Calculated properties

| Compound | Space group | Theory | rms vibrational amplitude of calcium along a single axis at T = 0 K [Å] | rms vibrational amplitude of bismuth along a single axis at T = 0 K [Å] | rms vibrational amplitude of tellurium along a single axis at T = 0 K [Å] |
|---|---|---|---|---|---|
| CaBi2Te4 | R-3m, No. 166 | r2SCAN+rVV10 | 0.054 | 0.038 | 0.041 |